ordered AlP$_{0.75}$Sb$_{0.25}$ in R3m was studied in DFT (PBE), where its unit-cell parameter a equals 4.015 Å and its lattice parameter c equals 39.51 Å.

Within DFT (PBEsol), the (11-20) surface plane of Ni$_{2}$GaAl$_{2}$ in P3m1 (6.0-Å-thick slab) is found to have a specific surface energy of 1.76 J m-2.

Within DFT-LDA, Al$_{\mathrm{Si}}$ (next to 1 Si and 3 Sn) in ordered Si$_{0.5}$Ge$_{0.25}$Sn$_{0.25}$ in P3m1 (1 out of 18) (remark: doubtful) is found to have a net spin magnetic moment per cell of 0.467 μB and a maximum local spin moment of 0.059 μB.

A 2D sheet of NbSSe in P6$_{3}$mc (3-layer stack) was studied in PBE+D3(BJ) (remark: doubtful), where its work function Φ equals 5.85 eV.

Within PBE0, the (100) surface of Y2ScInN4 in I4/mmm (9.5 Å film) is found to have a calculated band-gap energy of 1.98 eV.

Within SevenNet-0 (machine-learned potential), Al$_{2}$NP in R-3m is found to have a cell volume per atom of 11.7 Å3/atom.

Hf3TiSe8 in C2/m was studied in PBE+D3(BJ), where its DOS within ~0.4 eV of E$_{F}$ equals 0.192 states/eV per atom.

In2SeS in P63mc was studied in DFT-LDA, where its conduction-band effective mass equals 0.08 m0.

Cd$_{3}$SeTe$_{2}$ in P3m1 was studied in DFT-LDA, where its calculated HOMO-LUMO gap equals 0.147 eV.

Within PBE+SOC, a 2D sheet of SnGeH (Cl substituted for the outermost H atoms) is found to have an electron affinity χ of 6.01 eV.

Within HSEsol, a 2D sheet of InTe is found to have an electron affinity χ of 3.60 eV.

A (100) film of TiNbO4 (about 13 Å thick ({110} on the underlying tetragonal axes), with Se for the outermost O) was studied in DFT (PBEsol), where its DOS within ~0.2 eV of E$_{F}$ equals 0.497 states/eV per atom, its near-E$_{F}$ spin polarization equals 10.86 % and its maximum local spin moment equals 0.109 μB.

Within revPBE, Cs$_{4}$Sn$_{3}$PbI$_{12}$ in Pm (remark: doubtful: it includes the strain energy of another functional's geometry) is found to have a heat of formation of -1.03 eV per atom.

V$_{\mathrm{Mo}}^{0}$ in TaMoN$_{2}$ in Pmm2 (32-atom host supercell, chemical potentials taken from the elemental phases) was studied in revTPSS (remark: doubtful: it includes the strain energy of another functional's geometry), where its defect formation enthalpy ΔH$_{f}$ equals -0.07 eV.

NaLiAg$_{8}$Cl$_{10}$ in P-1 was studied in DFT (PBE), where its energy of mixing ΔE$_{mix}$ (reference states: NaAg$_{4}$Cl$_{5}$ and LiAg$_{4}$Cl$_{5}$, both in space group C2/m) equals 0.539 meV atom⁻¹.

Within DFT (PBEsol), Sn2Pb2SiGe5 in C2 is found to have a DOS within ~0.4 eV of E$_{F}$ of 0.101 states/eV per atom and an energy of mixing ΔE$_{mix}$ (reference states: Sn$_{2}$Si$_{3}$Ge$_{5}$ and Sn$_{2}$Pb$_{3}$Ge$_{5}$, both in space group C2) of 8.276 meV atom⁻¹.

Within DFT (PBEsol), the (001) surface plane of MgTa$_{2}$O$_{6}$ in P4$_{2}$/mnm (18.4-Å-thick slab) is found to have an electron affinity χ of 4.83 eV.

The (100) surface plane of ordered Si$_{0.5}$Ge$_{0.5}$ in Pmma (9.9 Å thick hydrogen-passivated film) was studied in HSE03, where its calculated band-gap energy equals 1.58 eV. Measurements on Si0.5Ge0.5 (alloy, amorphous) find an optical gap of 1.43 eV (film, hydrogenated a-Si,Ge:H, about 50 at.% Ge, magnetron sputtered, Tauc plot).

Within MACE-MPA-0 (machine-learned potential), RuNiCu3 in I4mm is found to have a lowest zone-center optical phonon frequency (negative if imaginary) of 94.95 cm^-1.

Within PBE+D3(BJ), HfSnSe$_{4}$ in P-3m1 is found to have a unit-cell parameter a of 3.773 Å and a lattice parameter c of 12.18 Å.

Within TPSS, the (110) surface plane of rutile ZnF$_{2}$ (13.6-Å-thick slab) (remark: doubtful: it includes the strain energy of another functional's geometry) is found to have a specific surface energy of 0.36 J m-2.

The (110) surface plane of ordered InP$_{0.5}$As$_{0.5}$ in I-42d (12.9-Å-thick slab) was studied in DFT (PBEsol) (remark: doubtful: it includes the strain energy of another functional's geometry), where its specific surface energy equals 0.60 J m-2.

The (100) surface plane of MgScSe$_{2}$I in I-4m2 (6.4-Å-thick slab) was studied in DFT (PBEsol), where its ionization potential equals 4.92 eV.

Within HSE06@PBE, La3AgSiS7 in P63 is found to have a calculated widest gap in the density of states around E$_{F}$ of 3.063 eV and a calculated HOMO-LUMO gap of 3.063 eV.